Simulation summary

CF$_4$ adsorbed on bare rutile-phase SnO$_2$(110), associative (non-dissociative) adsorption at 0.78 nm⁻²
functional: r2SCAN+rVV10
shortest nonbonded distance from adsorbate F to surface Sn: 2.74 Å
largest change in C-F bond length on adsorption: 0.025 Å